First-principles data

We ran BEEF-vdW on rev-vdW-DF2 geometries on an ordered monolayer of the carboxylic acid C9H18O2 (R-COOH → RCOO* + H*, R = octyl, H* on a surface anion) on pristine RuO₂(110) (remark: not checked against measurements; r2SCAN+rVV10's magnetism here may be an artefact; a small difference, which magnifies errors; at one density or more, not every molecule is bonded to the surface; at one density or more, protons moved, so the layer isn't quite the equation's product; at one density or more, without spin, though the layer may be magnetic) and found that its energy change per molecule added on taking the packing density from 3.40 to 5.10 per nm² (negative if energy is released) is -1.0 eV. When an ordered monolayer of the amine C10H6F17N (R-NH2 → RNH2*, R = 1H,1H,2H,2H-perfluorodecyl) on bare wurtzite ZnO(10-10) is calculated with r2SCAN+rVV10 on rev-vdW-DF2 geometries (remark: not checked against measurements; a small difference, which magnifies errors), the energy change per molecule added on taking the packing density from 1.99 to 2.39 per nm² (negative if energy is released) is -2.5 eV and the energy change per molecule added on taking the packing density from 2.39 to 2.98 per nm² (negative if energy is released) is -2.0 eV. When an ordered monolayer of the amine C18H39N (R-NH2 → RNH2*, R = octadecyl) on bare rutile SnO2(110) is calculated with optB88-vdW on rev-vdW-DF2 geometries (remark: not checked against measurements; sensitive to the slab's thickness; a small difference, which magnifies errors), the energy change per molecule added on taking the packing density from 2.33 to 3.11 per nm² (negative if energy is released) is -3.3 eV. We ran r2SCAN+rVV10 on rev-vdW-DF2 geometries on an ordered monolayer of the carboxylic acid C13H26O2 (R-COOH → RCOO* + ½ H2, R = dodecyl) on (111) face of bare iridium (remark: not checked against measurements; a thicker slab probably binds a little more strongly; a small difference, which magnifies errors) and found that its energy change per molecule added on taking the packing density from 3.93 to 4.49 per nm² (negative if energy is released) is -2.4 eV and its energy change per molecule added on taking the packing density from 4.49 to 5.24 per nm² (negative if energy is released) is -0.7 eV. We ran r2SCAN+rVV10 on rev-vdW-DF2 geometries on an ordered monolayer of the phosphonic acid C4H11O3P (R-PO(OH)2 → RPO3* + H2, R = butyl) on bare NiAl(110) (remark: not checked against measurements; a small difference, which magnifies errors; at one density or more, the molecules pull a cation off the surface, and may etch it) and found that its energy change per molecule added on taking the packing density from 3.46 to 4.33 per nm² (negative if energy is released) is 0.6 eV. When an ordered monolayer of the thiol C18H38S (R-SH → RS* + ½ H2, R = octadecyl) on (110) face of bare niobium is calculated with optB88-vdW on rev-vdW-DF2 geometries (remark: not checked against measurements; a small difference, which magnifies errors), the energy change per molecule added on taking the packing density from 3.72 to 4.34 per nm² (negative if energy is released) is -4.9 eV and the energy change per molecule added on taking the packing density from 4.34 to 5.21 per nm² (negative if energy is released) is -4.0 eV. When an ordered monolayer of the alcohol C8H18O (R-OH → RO* + ½ H2, R = octyl) on (111) face of bare platinum is calculated with rev-vdW-DF2 (remark: not checked against measurements; a small difference, which magnifies errors), the energy change per molecule added on taking the packing density from 3.75 to 4.28 per nm² (negative if energy is released) is 0.5 eV and the energy change per molecule added on taking the packing density from 4.28 to 5.00 per nm² (negative if energy is released) is -0.5 eV.